Calculated properties

formula  case  theory  shortest adsorbate-surface H(ads)···Cl(surf) contact (non-bonded) [Å]
HNMe2 adsorbed on β-Si3N4(0001) with 6.0 Cl and 6.0 NH per nm²  coverage 0.67 per nm², intact  r2SCAN+rVV10  2.86